{"formula": "Cu₂O (110)/AgAlSe₂ (101) heterointerface", "xc": "r²SCAN+rVV10 with HSE06 band edges", "valence-band offset (film minus the substrate) [eV]": 0.946, "conduction-band offset (film minus the substrate) [eV]": 0.586}
{"formula": "GaGeTe (0001)/hexagonal CdS (10-10) heterointerface", "xc": "r²SCAN+rVV10 with HSE06 band edges", "valence-band offset (film minus the substrate) [eV]": 1.28, "conduction-band offset (film minus the substrate) [eV]": -0.112}